Simulation summary

| crystal | symmetry | theory | remark | formation energy [eV per atom] |
|---|---|---|---|---|
| Al$_{7}$PAs$_{6}$ | R3m, No. 160 | SevenNet-0 (machine-learned potential) | - | -0.52 |
| MgCdSn$_{2}$O$_{6}$ | R3, No. 146 | DFT (r2SCAN) | doubtful: it includes the strain energy of another functional's geometry | -2.00 |